Calculated properties

Ca$_2$Pd (space group Pnma, #62) | r²SCAN | nearest neighbours (Ca–Pd): 2.95 Å
BrPr$_3$S$_8$Si$_2$ (space group C2/c, #15) | r²SCAN | nearest neighbours (Si–S): 2.11 Å | nearest neighbours (Pr–S): 2.91 Å | nearest neighbours (Pr–Br): 3.09 Å
Al$_{12}$Au$_7$Y$_2$ (space group P$\bar{3}$, #147) | r²SCAN | nearest neighbours (Au–Al): 2.58 Å | nearest neighbours (Y–Au): 3.16 Å
Fe13Ti7O30 (space group P1) | r²SCAN+U | nearest neighbours (Ti–O): 1.83 Å | nearest neighbours (Fe–O): 1.89 Å
Bi2FeSnO6 (space group P21/c) | r²SCAN+U | nearest neighbours (Fe–O): 2.07 Å | nearest neighbours (Sn–O): 2.07 Å | nearest neighbours (Bi–O): 2.23 Å
Ca2AgBi (space group P4/mmm) | r²SCAN+rVV10 | nearest neighbours (Ca–Ag): 3.29 Å | nearest neighbours (Ca–Bi): 3.29 Å
O$_{12}$Pu$_7$ (space group R$\bar{3}$, #148) | r²SCAN+U | nearest neighbours (Pu–O): 2.25 Å
Bi$_5$S$_8$Tl (space group Cm, #8) | r²SCAN+rVV10 | nearest neighbours (Bi–S): 2.71 Å | nearest neighbours (Tl–S): 3.04 Å
CsGaGeSe3 (space group Cmcm) | r²SCAN+rVV10 | nearest neighbours (Ga–Se): 2.37 Å | nearest neighbours (Ge–Se): 2.79 Å | nearest neighbours (Cs–Se): 3.63 Å
Zr4VGa3 (space group I4/mcm) | r²SCAN | nearest neighbours (Ga–Ga): 2.66 Å | nearest neighbours (V–V): 2.66 Å | nearest neighbours (V–Ga): 2.67 Å | nearest neighbours (Zr–Ga): 2.85 Å
Au$_7$BaPt$_5$ (space group Imm2, #44) | r²SCAN | nearest neighbours (Pt–Pt): 2.70 Å | nearest neighbours (Pt–Au): 2.73 Å | nearest neighbours (Ba–Au): 3.18 Å
C$_4$H$_4$CuIN$_2$S (space group P$\bar{1}$, #2) | r²SCAN+rVV10 | nearest neighbours (N–H): 1.02 Å | nearest neighbours (C–H): 1.08 Å | nearest neighbours (C–N): 1.33 Å | nearest neighbours (C–S): 1.68 Å | nearest neighbours (Cu–N): 2.01 Å | nearest neighbours (H–I): 2.63 Å